formula, system, functional, remark, activation barrier (from the adsorbed state) [eV], transition-state energy (relative to the separated reactants) [eV], reverse barrier (from the adsorbed products) [eV], "overall barrier (largest rise from any state to a later one, desorption included) [eV]"
"Cl-covered Si0.5Ge0.5(001)-2×1, coherently strained to Si (−2.0% in-plane strain)", "reaction H(g) + Cl* → HCl(g) (abstraction by a radical) at a surface Si atom, surface supercell of 2.36 nm²", HSE06-D3(BJ)//r2SCAN+rVV10 with a CCSD(T) cluster correction, r2SCAN+rVV10 missed its lab check on barriers; one random arrangement of the alloy, 0.51, 0.50, 1.11, 0.51